Calculated properties

| crystal | space group | system | functional | result |
|---|---|---|---|---|
| berlinite (aluminum phosphate) | P3121 | -1.6% biaxial strain parallel to (11-20) | DFT-PBE | energy relative to the unstrained cell 1.922 meV/atom; mean in-plane stress, positive in tension -1.308 GPa |
| SnSiO4 | Cmmm | -1.6% uniaxial strain parallel to [100] | DFT-PBEsol | energy relative to the unstrained cell 3.566 meV/atom; uniaxial stress, positive in tension -6.727 GPa |
| AuCuSn8 | C222 | uniaxially strained by +2% along [100], zero transverse strain | MACE-MPA-0 (machine-learned potential) | energy relative to the unstrained cell 2.085 meV/atom; uniaxial stress, positive in tension 1.284 GPa |
| wurtzite indium antimonide | - | +1.2% uniaxial strain parallel to [11-20] | PET-OMat-S (machine-learned potential) | energy relative to the unstrained cell 0.773 meV/atom; uniaxial stress, positive in tension 0.574 GPa |